Computed values

monoclinic InSbF6 (C2/m, No. 12) by PBEsol → formation energy -2.4 eV per atom
CaCuTeF (P4/nmm), -1.5% biaxial strain in the (001) plane by LDA → calculated minimum direct band gap 1.488 eV
CuNiP (F-43m) by PET-OMat-S (machine-learned potential) (remark: without LO-TO splitting) → maximum zone-center phonon frequency (no LO-TO splitting) 318 cm^-1
tetragonal CuHg2GaSe4 (I-4, No. 82) by HSE06 (remark: doubtful: it includes the strain energy of another functional's geometry) → formation energy -0.5 eV per atom
Ti2TaAu (Ama2) by HSE06 (remark: doubtful: it includes the strain energy of another functional's geometry) → formation energy -0.3 eV per atom
BeAl2Te4 (I-4) by PBEsol → calculated E_g 1.6 eV
Ca2Fe2Ge2C (C2/m) by HSE06 → density of electronic states g(E) within roughly 0.2 eV on either side of the Fermi level 0.320 states/eV per atom
trigonal BaMgO2 (P3121, No. 152) by PET-OMat-S (machine-learned potential) → average lattice thermal conductivity at 300 K 2.824 W/m-K, basal-plane (⊥ c) lattice thermal conductivity at T = 300 K 2.695 W/m-K, κ_L,c(300 K) 3.082 W/m-K, direction-averaged lattice contribution to the thermal conductivity at 300 K with every element isotopically pure 2.837 W/m-K
orthorhombic In2S2BrI (Pmm2, No. 25) by MVS (remark: doubtful) → hole effective mass m_h* harmonically averaged over directions 0.661 m₀
tetragonal CaMg3Au4 (P4/mmm, No. 123) by HSE06 → calculated E_g 0.0 eV
InGaAsSb (Pmm2), -4.5% uniaxial strain along [100] by LDA → volume 27 Å3/atom
monoclinic BaNbP2O8 (C2/m, No. 12), under uniaxial strain of +2.25% in the [100] direction by r2SCAN → frequency of the lowest Γ-point optical mode (negative values denote imaginary frequencies) 58.37 cm^-1